r2SCAN gives grain-boundary Cu in fcc Al (Σ19 symmetric tilt, (331) plane, [1-10] axis) (on the most open Al site of the GB, 1 solute/0.87 nm²) (remark: this method missed its lab check) a ΔE_seg (bulk Al substitutional reference, negative = exothermic segregation) of 0.30 eV.